r²SCAN gives a Ga atom (bonded to 4 O at 1.84 to 1.90 Å) in amorphous 2:1:3 indium-gallium-zinc oxide (melt-quench model no. 5, without defects) (remark: such values missed their lab check; a learned potential made the glass) a gallium-71 quadrupolar coupling C_Q of -12.3 MHz and a ηQ of 0.60.
PBEsol on rescaled r2SCAN geometries gives the N–vacancy complex in cubic Ta (elemental tantalum) [Im3̄m, #229] (equilibrated vacancies, P_NH₃ = P_H₂ = 1 bar, provided no compound phase forms) (remark: not checked against measurements; beyond the dilute limit, so only a formal value) a common logarithm of the equilibrium N-to-host atom ratio in solid solution at 800 °C of -1.8.
r2SCAN+rVV10//rev-vdW-DF2 predicts that C2H4 adsorbed on Al/Cu-terminated θ-CuAl2(101) (remark: the same calculation in rev-vdW-DF2 missed its lab check) has an energy of adsorption (negative = exothermic) of -0.61 eV and a formation energy referenced to gas-phase CH₄ and H₂ of 2.01 eV.
TASK on r2SCAN+rVV10 geometries predicts that a shorted metal-ferroelectric-metal structure of Pca2_1 Hf₀.₅Zr₀.₅O₂(001) with O-terminated RuO₂(100) as top and bottom electrodes (8 cation planes thick, ordered alloy, rutile RuO2 strained to fit the film, abrupt single-domain model, polarization counted from cubic fluorite, with 1/2 O removed and 1/2 F added for each outermost cation at its top interface, at the bottom electrode) (remark: the same calculation in r2SCAN+rVV10 missed its lab check; an electrode reconstructed; sensitive to spin; includes any change in the interface's bonding) has a ΔΦB for electrons (P away from electrode − P toward electrode) of 1.75 eV.
HSE predicts that Au on Al's site in Ga7AlAs8 [F-43m] (an ordered alloy) (remark: this charge state isn't settled) has a nearest-neighbour Au–As distance, charge state +1 of 2.46 Å and a displacement of Au from the lattice site in charge state +1 of 0.06 Å.
HSE06 on r2SCAN geometries gives the metal with the most spin at an O vacancy (charge +1) in amorphous InGaO_x (In/Ga = 1/2) (remark: not checked against measurements; a learned potential made the glass; this method's Ga and In couplings were 30 to 70% too small in two measured radicals; the isotropic part lacks core polarization; such forms are almost never the stable ones; some sites may ionize in a larger cell) a ¹¹⁵In isotropic hfc, average over 7 sites occupied by In of 3773 MHz, a Fermi-contact term of the ¹¹⁵In hyperfine interaction (lowest value among 7 sites where that atom is In) of 1784 MHz, an isotropic ¹¹⁵In HFCC (maximum over 7 sites with In as that atom) of 6527 MHz, a 1σ scatter of the ¹¹⁵In Fermi contact term A_iso across 7 sites where that is In of 1674 MHz, a mean isotropic ⁶⁹Ga HFC over 21 sites where that is Ga of 1831 MHz and a lowest isotropic hyperfine coupling of gallium-69 over 21 sites where that is Ga of 816 MHz.
PBEsol on r2SCAN geometries predicts that Zn diffusion by exchange with a vacancy in hexagonal Os (osmium) [P6₃/mmc, #194] (Os-site substitutional–vacancy pair, vacancy also on the Os site) (remark: the same calculation in r2SCAN missed its lab check on differences between solutes) has an activation energy of diffusion with equilibrium vacancies of 6.09 eV and a Q at fixed vacancy concentration of 2.61 eV.
r2SCAN+rVV10//rev-vdW-DF2 gives AlI₂ on the Al-terminated (101̄1) surface of Ni₂Al₃ (remark: the same calculation in rev-vdW-DF2 missed its lab check; some starts fell apart, so it may be short-lived) a formation energy, ΔE_form, using solid Al, HI gas and H₂ gas as references of -3.53 eV.
ωB97M-V//r2SCAN+rVV10 predicts that the ligand transfer F* + SiCl4 → Cl* + SiFCl3, which hands Cl to a top Sc atom (originally bonded to 5 F) on ScF3(100) at its fivefold site (1.62 nm² cell) (remark: not checked against measurements) has a ΔE_min of the bound states found relative to the separated reactants of -1.39 eV and an energy of the separated products relative to the most strongly bound state found of 0.85 eV.
G0W0@ωB97X-D3(BJ)//ωB97X-D3(BJ) predicts that gaseous RuF2Cl2 (name: dichlorodifluororuthenium) (remark: not checked against measurements; a ground state's spin is unsure) has a BE of occupied level 1 (levels counted from the highest, degeneracies grouped) of 10.5 eV, a BE of occupied level 2 (levels counted from the highest, degeneracies grouped) of 11.1 eV, a BE of occupied level 3 (levels counted from the highest, degeneracies grouped) of 11.1 eV, a BE of occupied level 4 (levels counted from the highest, degeneracies grouped) of 11.4 eV, a BE of occupied level 5 (levels counted from the highest, degeneracies grouped) of 12.2 eV and a BE of occupied level 6 (levels counted from the highest, degeneracies grouped) of 12.3 eV.
PBEsol on HSE06 geometries predicts that La on Hf's site next to P on Si's site in HfSiO4 [I41/amd] (charge +1, spin 1/2, about C2v symmetry, nucleus: O with 1 Si at 1.62 Å, 1 Hf at 2.15 Å and 1 La at 2.43 Å, with the most spin, mean of 2 alike) (remark: not a gapped ground state in this method) has an a_iso(¹⁷O) of -3.37 MHz, a ¹⁷O anisotropic HFCC A_aniso (A∥ = A_iso + 2A_aniso) of -11.1 MHz, a ¹⁷O CQ of 2.30 MHz and a site spin magnetisation (Voronoi-cell integration) of 0.089 electrons.
ωB97M-V/SMD//B3LYP-D4 predicts that aqueous-phase HF₂⁻ attack cleaving the W–N linkage of the WO₂(OH)-NHWO₂OH cluster representing an oxidized tungsten nitride surface (3 additional explicit waters, etchant concentration 1 mol/L, via initial coordination of the entering group to the metal) (remark: this method missed its lab check; the metal has fewer neighbors than in many solids, so may react far more easily than its film; the metal may hold too few waters; ωB97M-V's barriers on metals are below measured ones; forms with a further bridge, which can be much lower, were left out) has a gas-phase electronic contribution to the activation free energy at 25 °C of 37.7 kJ/mol, a continuum solvation contribution to ΔG‡ at 25 °C of 10.4 kJ/mol, a ΔZPVE term in ΔG‡ (25 °C) of -13.9 kJ/mol, a thermal enthalpy term in the activation free energy at 25 °C of 0.6 kJ/mol and an entropic contribution (−TΔS‡) to the Gibbs free energy of activation at 25 °C of -2.5 kJ/mol.
PBEsol on r2SCAN+rVV10 geometries predicts that a freestanding (101)-oriented HfO₂ thin film 8 cation layers thick, cut from the ferroelectric orthorhombic Pca2_1 phase (polar axis [001], NH₃-covered surfaces (3 NH₃/36 Å² each)) (remark: not checked against measurements; includes the effect of the field from its faces' net charge; the bare film is only metastable; it may have no barrier to the lower form; only metastable) has a [E(slab + n NH₃) − E(bare slab) − n E(NH₃)]/n of -1.041 eV.
HSE06 on r2SCAN geometries gives an O atom (bonded to 3 Ga at 1.86 to 1.88 Å) (the higher in coupling of 2 such) in amorphous In-Ga-Zn oxide (In:Ga:Zn = 1:4:1) (defect-free, quenched sample 4) (remark: such values missed their lab check; a learned potential made the glass) a C_Q (e²qQ/h) of ¹⁷O of 6.63 MHz.
BEEF-vdW on rev-vdW-DF2 geometries predicts that an ordered monolayer of the phosphonic acid C8H19O3P (R-PO(OH)2 → RPO3H* + ½ H2, R = octyl) on bare Pd(111) (3.81 molecules per nm², 1 per cell) (remark: not checked against measurements; r2SCAN+rVV10's magnetism here may be an artefact) has a work function of the bare surface of 5.46 eV.
r2SCAN+rVV10 gives the reaction O-In(NMe2)2* + H2O → O-In(NMe2)(OH)* + HNMe2 (co-reactant's ligand exchange; following O-H* + In(NMe2)3 → O-In(NMe2)2* + HNMe2; the grafted In is bonded to one O and one OH of the surface) on (101)-oriented alpha-cristobalite SiO₂ with a silanol number of 4.9 OH/nm2 (all single silanols) (A_cell = 1.63 nm²) (remark: the starting surface has a lower form; so low a frequency is only rough) a lower bound on the imaginary frequency of the transition state of 74 cm-1.